{"formula": "Ni3PdB2", "sg": "Pm", "xc": "r²SCAN", "density [g/cm3]": 8.341, "average nearest-neighbor distance [Å]": 2.042, "mean Pd–neighbor distance (3 nearest neighbors) [Å]": 2.174, "mean Ni–neighbor distance (3 nearest neighbors) [Å]": 2.034}
{"formula": "Ba2C2Cl", "sg": "C2/c", "xc": "r²SCAN", "density [g/cm3]": 4.191, "average nearest-neighbor distance [Å]": 2.267, "lattice parameter a [Å]": 15.43, "lattice parameter b [Å]": 4.580, "c-axis lattice parameter [Å]": 7.672, "lattice parameter β (conventional cell) [degrees]": 102.4}
{"formula": "Sr2RuCuO6", "sg": "R3", "xc": "PBEsol", "density [g/cm3]": 6.069, "average nearest-neighbor distance [Å]": 2.037, "lattice parameter a [Å]": 5.565, "c-axis lattice parameter [Å]": 13.34, "mean Sr–neighbor distance (6 nearest neighbors) [Å]": 2.570}
{"formula": "Y6As4PBi", "sg": "C2/m", "xc": "r²SCAN", "density [g/cm3]": 5.830, "average nearest-neighbor distance [Å]": 2.877, "lattice parameter a [Å]": 7.214, "lattice parameter b [Å]": 12.47, "c-axis lattice parameter [Å]": 7.199, "lattice parameter β (conventional cell) [degrees]": 109.3}
{"formula": "Al2In4N4SbP", "sg": "Cm", "xc": "r²SCAN", "density [g/cm3]": 5.660, "average nearest-neighbor distance [Å]": 2.088, "lattice parameter a [Å]": 6.512, "lattice parameter b [Å]": 10.66, "c-axis lattice parameter [Å]": 6.506, "lattice parameter β (conventional cell) [degrees]": 110.3}
{"formula": "ZrV6MnFe", "sg": "Cm", "xc": "r²SCAN", "density [g/cm3]": 6.984, "average nearest-neighbor distance [Å]": 2.497, "lattice parameter a [Å]": 9.635, "lattice parameter b [Å]": 2.952, "c-axis lattice parameter [Å]": 9.083, "lattice parameter β (conventional cell) [degrees]": 110.9}
{"formula": "Ba2La2Si3Ge", "sg": "Cm", "xc": "r²SCAN", "density [g/cm3]": 4.992, "average nearest-neighbor distance [Å]": 2.886, "lattice parameter a [Å]": 14.89, "lattice parameter b [Å]": 4.672, "c-axis lattice parameter [Å]": 6.781, "lattice parameter β (conventional cell) [degrees]": 90.26}
{"formula": "Sn2Pb3Se5S", "sg": "C2/m", "xc": "r²SCAN", "density [g/cm3]": 6.589, "average nearest-neighbor distance [Å]": 2.814, "lattice parameter a [Å]": 13.47, "lattice parameter b [Å]": 5.967, "c-axis lattice parameter [Å]": 8.581, "lattice parameter β (conventional cell) [degrees]": 110.0}
{"formula": "La4Cs4Se3STe4", "sg": "R3m", "xc": "HSE06", "density [g/cm3]": 4.928, "average nearest-neighbor distance [Å]": 3.229, "lattice parameter a [Å]": 9.175, "c-axis lattice parameter [Å]": 25.88, "mean Se–neighbor distance (3 nearest neighbors) [Å]": 3.059, "mean S–neighbor distance (3 nearest neighbors) [Å]": 2.941}
{"formula": "Li2In4Bi2SeS3", "sg": "C2", "xc": "r²SCAN", "density [g/cm3]": 5.271, "average nearest-neighbor distance [Å]": 2.566, "lattice parameter a [Å]": 6.203, "lattice parameter b [Å]": 17.46, "c-axis lattice parameter [Å]": 6.202, "lattice parameter β (conventional cell) [degrees]": 90.29}
{"formula": "Al2SnSi3O11", "sg": "P1", "xc": "r2SCAN+D3(BJ)", "density [g/cm3]": 3.203, "average nearest-neighbor distance [Å]": 1.663, "lattice parameter a [Å]": 5.234, "lattice parameter b [Å]": 5.262, "c-axis lattice parameter [Å]": 9.402, "mean Si–neighbor distance (4 nearest neighbors) [Å]": 1.626}
{"formula": "Pd6In3Sn5", "sg": "Cm", "xc": "r²SCAN", "density [g/cm3]": 8.878, "average nearest-neighbor distance [Å]": 2.718, "lattice parameter a [Å]": 19.27, "lattice parameter b [Å]": 4.225, "c-axis lattice parameter [Å]": 7.301, "lattice parameter β (conventional cell) [degrees]": 97.25}